{"formula": "elementary step HCOOH* → HCO* + OH* over Rh(211) at a (Cp) precoverage of 1.7 per nm²", "case": "A = 1.78 nm²", "xc": "harmonic transition-state theory on optB88-vdW//rev-vdW-DF2", "remark": "the same calculation in rev-vdW-DF2 missed its lab check on clean surfaces' barriers; the search may have missed a lower arrangement of the layer", "lg(k_fwd/s⁻¹) at 200 °C": 5.9, "lg(k_fwd/s⁻¹) at 300 °C": 7.0, "lg(k_fwd/s⁻¹) at 400 °C": 7.7, "log10(k_rev/s⁻¹) at 300 °C, per site at unit coverages": 1.8}